Computed values

| formula | symmetry | case | theory | remark | surface energy [J/m²] |
|---|---|---|---|---|---|
| Ag₃Al₄Zn₄ | P-1 | (100) surface, thickness t = 4.7 Å | DFT (PBEsol) | - | 1.06 |
| GaGe₂Ir | Cmcm | (110) surface, thickness t = 10.7 Å | DFT (LDA) | doubtful: it includes the strain energy of another functional's geometry | 1.42 |
| LaAs2 | P21/c | (001) surface, 10.2 Å film | PET-MAD-S 1.6 (machine-learned potential) | - | 0.99 |
| Fe₂Si | P-3m1 | (11-20) surface, thickness t = 7.8 Å | DFT (r2SCAN) | doubtful: it includes the strain energy of another functional's geometry | 2.02 |
| ordered In₀.₅Ga₀.₂₅Al₀.₂₅Te | I-42m | (100) surface, thickness t = 12.4 Å | HISS | doubtful: it includes the strain energy of another functional's geometry | 0.15 |
| Pb2O3 | Pnma | (001) surface, 8.8 Å film | hybrid DFT (HSE06) | - | 0.56 |
| Ru3CoNiAl5 | P4mm | (110) surface, 6.3 Å film | DFT (r2SCAN) | doubtful: it includes the strain energy of another functional's geometry | 2.31 |
| Ir₂Si | Pnma | (010) surface, thickness t = 6.0 Å | r2SCAN+SOC | doubtful: it includes the strain energy of another functional's geometry | 2.35 |
| MoNb | P4/nmm | (100) surface, thickness t = 6.8 Å | hybrid DFT (HSE06) | doubtful: it includes the strain energy of another functional's geometry | 2.93 |
| PtTe | P42/mmc | (101) surface, 10.2 Å film | optB88-vdW | doubtful: it includes the strain energy of another functional's geometry | 0.67 |
| CrP₂ | C2/m | (100) surface, thickness t = 7.1 Å | HSE03 | doubtful: it includes the strain energy of another functional's geometry | 1.68 |
| Ag₅Cu | Cm | (010) surface, thickness t = 8.5 Å | N12 | doubtful: it includes the strain energy of another functional's geometry | 1.06 |
| CoFe₄ | Fmmm | (010) surface, thickness t = 5.9 Å | optB88-vdW | doubtful: it includes the strain energy of another functional's geometry | 2.81 |
| MoPd₃Pt₃ | P6₃/m | (0001) surface, thickness t = 11.2 Å | PET-OMAD-S (machine-learned potential) | - | 1.85 |
| MoRh₂ | Pnma | (100) surface, thickness t = 9.4 Å | BEEF-vdW | doubtful: it includes the strain energy of another functional's geometry | 2.58 |
| Ba₂BiNbO₆ | C2/m | (010) surface, thickness t = 12.0 Å | HISS | doubtful: it includes the strain energy of another functional's geometry | 0.46 |
| Au₄Ba₃ | Immm | (010) surface, thickness t = 11.7 Å | MACE-MPA-0 (machine-learned potential) | - | 0.43 |
| Rh4CoNi5 | C2/m | (110) surface, 10.5 Å film | HSEsol | doubtful: it includes the strain energy of another functional's geometry | 2.45 |
| BrSbSr₂ | I4₁/amd | (110) surface, thickness t = 9.2 Å | PET-OMAD-S (machine-learned potential) | - | 0.56 |
| ordered Cd₀.₅Zn₀.₅O | Pna2₁ | (010) surface, thickness t = 3.4 Å | r2SCAN+D3(BJ)-ATM | - | 0.99 |
| Zr3Fe2Cu | P4/mmm | (101) surface, 8.9 Å film | mBEEF | doubtful: it includes the strain energy of another functional's geometry | 2.16 |
| C₃FeLa₃ | Cmcm | (001) surface, thickness t = 5.4 Å | DFT (r2SCAN) | doubtful | 0.86 |
| Y2CuTe | Cmcm | (100) surface, 8.1 Å film | hybrid DFT (HSE06) | doubtful: it includes the strain energy of another functional's geometry | 0.94 |
| Se₃Tl₂Zr | P2₁/m | (010) surface, thickness t = 4.0 Å | DFT (r2SCAN) | - | 0.26 |